Calculations on the one-electron reduction of [VOF(H2O)4]⁺ to [VF(OH)(H2O)4]⁺ with uptake of one H⁺ in water with r2SCAN-D4/SMD//B3LYP-D4 with no outer waters (remark: the same calculation in ωB97M-V/SMD missed its lab check; the method's mean absolute error on like measurements is 0.26 V) yield an E° vs SHE of 0.10 V.

Calculations on the reaction SiH4* + Cl* → SiH3* + HCl* on Co/Si-terminated CoSi(100) precovered with 8.5 Cl per nm² (slab area 1.17 × 10⁻¹⁴ cm² per cell) with RPBE//rev-vdW-DF2 (remark: the surface itself rearranges; the layer rearranges into a higher form than its reference, and a lower one may exist; the barrier may be too high, as the path starts above the reactants' lowest state) yield an activation energy relative to the separately adsorbed reactants of 2.80 eV.

Calculations on an N atom (bonded to 4 Ga at 1.89 to 2.17 Å; 1.9 Å from the defect's centre; 1.2 Å into the GaN from the interface at the Ga face (0001) of GaN) at a Ga dangling bond (backed by three N) (charge +1; 1.1 Å into the GaN from the interface at the Ga face (0001) of GaN) in a stack of polar-oriented GaN with SiO2 overlayers with PBEsol ΔSCF on HSE06 geometries (remark: atoms' shifts narrowly missed their lab check; one small model of the interface) yield a N 1s CLS vs. the same atom with the defect absent of 0.86 eV, a ΔE_B^initial(N 1s) vs. the same atom without the defect of 0.96 eV and a screening part of the defect-induced N 1s core-level shift (same atom, with vs. without the defect) of -0.10 eV.

With optB88-vdW on rev-vdW-DF2 geometries, we obtain for an ordered monolayer of the aminosilane C15H35NOSi (O-H* + R-SiMe2(NMe2) → O-SiMe2R* + HNMe2, R = 11-hydroxyundecyl) on α-cristobalite SiO2(101) with 4.9 single silanols per nm² (2.45 molecules per nm², 2 per cell) (remark: not checked against measurements) an energy change per molecule on reaction of the gas with the uncoated surface (negative if energy is released) of -2.03 eV.

Calculations on HCHO on fluorinated α-Al2O3(0001), bridging F density 15.3 × 10¹⁴ cm⁻² (undissociated, 0.73 molecules/nm²) with RPBE-D3//r2SCAN+rVV10 (remark: not checked against measurements) yield an adsorption energy E_ads (negative = exothermic) of -0.16 eV.

Calculations on gaseous GaMe2(GeH3)⁻ (doublet, anion of: (germyl)dimethylgallium) with ωB97X-D3(BJ) yield a zero-point energy of 2.518 eV.

With r2SCAN+rVV10, we obtain for monoclinic (P21/c) Hf0.5Zr0.5O2 with Gd on 12.5% of the cation sites, Si on 6.25% of the cation sites and compensating vacancies on 3.12% of the O sites (stress-free, one quasi-random Hf13Zr13Gd4Si2O62 cell) (remark: not checked against measurements; 4f levels left out) a computed band gap E_g (counting any defect levels) of 4.07 eV.

Calculations on an O atom (neighbours Ga at 1.81 Å (which has 4 O), Ga at 1.84 Å (4 O), In at 2.45 Å (5 O); 2.97 Å from the defect) at an O vacancy (charge +1; the missing O was bonded to 2 In and 2 Ga; nearest metals In at 2.0 Å, In at 2.4 Å, Ga at 2.4 Å, Ga at 2.7 Å and Zn at 3.1 Å) in amorphous 2:3:1 indium-gallium-zinc oxide with HSE06 on r2SCAN geometries (remark: not checked against measurements; a learned potential made the glass; it may ionize in a larger cell; this form is never the stable one in HSE06) yield a contact hyperfine parameter for O-17 of -53.5 MHz, a principal ¹⁷O hyperfine coupling constant of smallest magnitude of -45.7 MHz, a principal ¹⁷O hyperfine coupling constant of intermediate magnitude of -46.1 MHz and a largest-magnitude principal value of the ¹⁷O hyperfine tensor of -68.8 MHz.

With PBEsol, we obtain for Zn/Ta co-doped rocksalt GaN with 16.7% Zn and 8.33% Ta on the cation sites (cell and ions relaxed to zero stress, single Ga36Zn8Ta4N48 SQS cell) (remark: not checked against measurements) an a-axis length of 4.267 Å.

Calculations on an adlayer of NO on Sc/Si-terminated ScSi(010) (axes c < a < b) (1.16 nm² cell) with r2SCAN+rVV10//rev-vdW-DF2 (remark: not checked against measurements; the surface itself rearranges; lies above a mixture of thinner and denser layers in rev-vdW-DF2; the program warned about an electronic state) yield an average E_ads at 5.2 adsorbates/nm², negative for exothermic adsorption of -3.42 eV.

With optB88-vdW//rev-vdW-DF2, we obtain for Ta(CO)3 adspecies on the Al termination of Al3Ta(110) (remark: the same calculation in rev-vdW-DF2 missed its lab check) a ΔE_form (ref. Ta(s), CH4(g), H2O(g), H2(g)) of 4.16 eV.

With r2SCAN+rVV10, we obtain for La- and Nb-codoped o-HfO2 (Pca2₁), La at 12.5% and Nb at 12.5% of the cation sublattice (cell and ions relaxed to zero stress, single Hf24La4Nb4O64 SQS cell) a La effective coordination number of 6.8, an average bond length of La of 2.371 Å, a Hf effective coordination number of 6.6, an average bond length of Hf of 2.136 Å, a Nb effective coordination number of 6.0 and an average bond length of Nb of 2.020 Å.

With PBEsol, we obtain for wz-AlN:Mg,Ti with 16.7% Mg and 16.7% Ti as percentages of all cation sites ((0001) layer biaxially strained by -1%, one quasi-random Al32Mg8Ti8N48 structure, one polar domain) (remark: not checked against measurements) a piezoelectric coefficient e33 of 1.67 C m⁻², a piezoelectric coefficient e31 of -0.67 C m⁻², a piezoelectric coefficient e15 of -0.32 C m⁻² and a clamped-film piezoelectric coefficient e31,f of -1.43 C m⁻².

Calculations on the gas-phase reaction BiH2(hmds) → BiH + SiMe3(NHSiMe3) (hmds: bis(trimethylsilyl)amido) with ωB97M-V//PBE0-D3(BJ) (remark: not checked against measurements; spin-orbit coupling is treated only roughly) yield an enthalpy change of the reaction at 298 K of -14.7 kJ mol⁻¹, a ΔG (298 K, 1 bar) of -62 kJ mol⁻¹, a ΔG (500 K, 1 bar) of -94 kJ mol⁻¹ and a ΔG (700 K, 1 bar) of -125 kJ mol⁻¹.

Calculations on SiMe4 adsorbed on hydroxylated hexagonal La2O3(0001), with 10.0 OH per nm² (undissociated, 0.83 molecules/nm²) with r2SCAN+rVV10 (remark: one of several forms of this termination; the surface is metastable, as it has a lower form) yield a min. nonbonded d(H···La), H in adsorbate, La in surface of 3.09 Å.

Calculations on the electron-induced cleavage of a free GeCl2(OH2) molecule into neutral GeCl2, the H2O⁺ fragment ion and 2 outgoing electrons with B2GP-PLYP-D3(BJ)//ωB97X-D3(BJ) (remark: not checked against measurements) yield a thermochemical reaction threshold ΔE(0 K) of 12.99 eV.

Calculations on MgPt5As [P4/mmm] (r²SCAN geometry) with PBEsol + Boltzmann transport with a constant mean free path (remark: the same calculation in r2SCAN missed its lab check) yield an ordinary Hall effect (OHE) coefficient in a weak a-axis magnetic field at 295 K (negative for electrons) of 5.64 ×10⁻¹⁰ m³/C, an ordinary weak-field Hall coefficient at 295 K with the field along the c axis (negative for electron-like carriers) of 2.32 ×10⁻¹⁰ m³/C and a directionally averaged low-field Hall coefficient R_0 at T = 295 K of 4.53 ×10⁻¹⁰ m³/C.

Calculations on the reaction SiN(CH3)2* + H* → HN(CH3)2* + Si* on Si-terminated Mo3Si(110) with RPBE//rev-vdW-DF2 (remark: not checked against measurements) yield a ΔE_r (each adsorbed species calculated separately) of -0.43 eV.

With r2SCAN, we obtain for the Si vacancy at the C core of the Frank partial of vacancy type in SiC (carborundum) [P63mc] (4H, 1/4[0001] Burgers vector, ⟨11-20⟩ line, (0001) fault, lowest core configuration found, one defect per 12.3 Å of dislocation line) (remark: not checked against measurements; a neighbour fills the vacancy at the core or in the bulk) an ε(-2/-3) − E_VBM in the bulk of 2.33 eV.

With r2SCAN, we obtain for an Au interstitial defect in diamond cubic elemental silicon [Fd-3m] (total spin moment of 1 μB in the 0 charge state and 0 μB in the -1 charge state, with a metastable structure in the -1 charge state) (remark: one charge is never the lowest (negative U); one charge would lose its carrier to a band; this method missed its lab check) an ε(0/1-) − E_v of 0.78 eV and an E_c − ε(0/1-) of -0.01 eV.

With B3LYP-D4/C-PCM with 12 explicit outer waters, we obtain for aqueous [ZrF3(H2O)5]⁺ (square antiprismatic, singlet) a mean length of the Zr–F bonds of 2.041 Å, an average Zr–O_w bond distance of 2.304 Å, a n_HB donated to outer-shell waters of 10 and a number of hydrogen bonds accepted from outer-sphere water molecules of 3.

With RPBE ΔSCF on r2SCAN+rVV10 geometries, we obtain for a surface Ru atom (bonded to O and 9 Ru, and to C of the adsorbate; 1.1 Å below the adsorbate-free surface's top heavy atom) beside intact adsorbed butanal on Ru(0001) surface with a 1/4 ML p(2×2) oxygen adlayer in hcp hollow sites (adsorbed at a surface density of 0.99 × 10¹⁴ per cm²) (remark: its lab check passed, but had no case like this) a Ru 3d5/2 core-level binding energy relative to E_F (calibrated against one experimental peak) of 279.99 eV and a Ru 3d5/2 BE shift from the substrate signal of 0.00 eV.

Calculations on Be on the Hf site in baddeleyite-type hafnium(IV) oxide (total spin moment of 0 μB in the 0 charge state and 1 μB in the -1 charge state, with a metastable structure in the 0 charge state) with HISS (remark: it has rearranged away from the named sites; the same atoms are lower as another defect; a lower electronic state was found; one charge is never the lowest (negative U); such values missed their lab check) yield a lattice relaxation energy in charge state 0, starting from the relaxed structure of charge state -1 of 3.00 eV, a Huang–Rhys factor on the q = 0 potential energy surface, starting from the q = -1 structure of 54, an effective phonon energy at charge 0, 0/-1 configuration coordinate of 54 meV and an effective phonon energy at charge -1, 0/-1 configuration coordinate of 30 meV.

Calculations on the reaction H2 → H* + H* on bare W(110) (1.13 nm² cell) with r2SCAN+rVV10 (remark: this method missed its lab check on barriers; the adsorbed molecule has a nearly broken bond) yield a surface reaction barrier starting from the adsorbed state of 0.03 eV.